PBE run on LuScO₃ (space group P3m1) finished: a = 3.484 Å, lattice constant c = 5.715 Å, ρ = 7.404 g/cc, nearest-neighbor distance averaged over all atoms = 2.159 Å
revPBE run on Cu₂O (space group Pn-3m) finished: calculated smallest direct gap = 0.366 eV; vs lab value: band gap 2.17 eV (0 K, direct)
PET-OMat-S+D3(BJ) (machine-learned potential) run on WCl₂Br₂ (space group Cm), under an applied pressure of 3 GPa finished: atomic volume = 23 Å³ per atom
PET-OMat-S (machine-learned potential) run on Ti₂SrPbO₆ (space group P4mm), uniaxial [110] strain of -3% (remark: doubtful: it relaxed to a cell whose proportions differ from the given one's by over 8%) finished: E_strained − E_unstrained = 4.212 meV/atom, σ_uniaxial (tensile > 0) = -2.287 GPa
r2SCAN run on AlCu₂Ta (space group P4mm) finished: calculated E_g = 0.0 eV
PBEsol run on P-AlTi₃C (remark: without LO-TO splitting) finished: top zone-centre optical mode = 709 cm⁻¹
LDA run on TiZrSiGe (space group Pm), under an applied pressure of 6 GPa finished: density of states N(E) averaged over approximately E_F ± 0.2 eV = 0.261 states/eV per atom
mBJ run on TiHfCa₃O₇ (space group I4mm) finished: directionally averaged hole effective mass (harmonic mean) = 1.633 mₑ
PBEsol run on Cu₂Ni₂Co (space group R-3m), -1.5% (0001) biaxial strain, out-of-plane dimension fixed finished: nearest-neighbor distance averaged over all atoms = 2.428 Å, shortest bond length from Cu to its first coordination sphere = 2.434 Å, longest Cu bond length in the first coordination shell = 2.515 Å
LDA run on MoWSe₂Te₂ (space group P-6m2) finished: calculated smallest direct gap = 0.557 eV
PET-OMat-S (machine-learned potential) run on Sn₂GeSi₅ (space group R3m), +2% (100) biaxial strain finished: atomic volume = 25 Å³ per atom
PBEsol run on NbSiC₂ (space group P3m1) finished: atomic volume = 12 Å³ per atom